Calculated properties

ZrO2 (space group Pca21), neutral Zr vacancy, 24-atom cell
functional: DFT-PBEsol
remark: doubtful
total spin magnetic moment of the cell: 4 μ_B
maximum site-projected spin moment: 0.813 μ_B

HfSnSeS3, sheet
functional: DFT-PBE
mean nearest-neighbour distance: 2.593 Å
vertical distance between the top and bottom atoms: 3.302 Å
cell length a: 7.389 Å
unit-cell edge length b: 13.00 Å
average bond length from Sn to its 6 closest atoms: 2.629 Å
average bond length from Hf to its 6 closest atoms: 2.613 Å

TiBiAlRuO6 (space group R3)
functional: optB88-vdW
electron effective mass m*: 4.03 m_0

WMo₃N₄ (space group Fmm2, orthorhombic), O_N defect (next to 5 Mo and 1 W), site fraction 1/12
functional: DFT-PBE
density of electronic states g(E) within roughly 0.4 eV on either side of the Fermi level: 0.534 states/eV per atom